Calculated properties

| formula | symmetry | theory | result |
|---|---|---|---|
| Hf2NiRh | P4/mmm | PET-OMat-S (machine-learned potential) | G_H 21.04 GPa; Young's modulus (Voigt–Reuss–Hill average) 60.44 GPa; elastic constant C11 163.1 GPa; elastic constant C12 159.6 GPa; elastic constant C13 146.0 GPa; elastic constant C33 208.1 GPa |
| ordered Sr0.5Ca0.5As2 | C2/m | PET-MAD-S 1.6 (machine-learned potential) | G_H 20.80 GPa; Young's modulus (Voigt–Reuss–Hill average) 55.03 GPa; VRH Poisson's ratio 0.323; longitudinal wave velocity of the polycrystalline aggregate 4.090 km/s; transverse sound velocity v_t of the polycrystalline aggregate 2.091 km/s; Debye temperature from elastic wave velocities 239.0 K |
| chalcopyrite CuGaS2 | - | PET-OMat-S (machine-learned potential) | G_H 35.27 GPa; Young's modulus (Voigt–Reuss–Hill average) 91.55 GPa; elastic constant C11 104.3 GPa; elastic constant C12 61.38 GPa; elastic constant C13 61.11 GPa; elastic constant C33 103.3 GPa |
| ScInSe3 | R3m | r²SCAN+D3(BJ) | G_H 19.85 GPa; Young's modulus (Voigt–Reuss–Hill average) 50.45 GPa; elastic constant C11 86.76 GPa; elastic constant C12 29.54 GPa; elastic constant C13 16.25 GPa |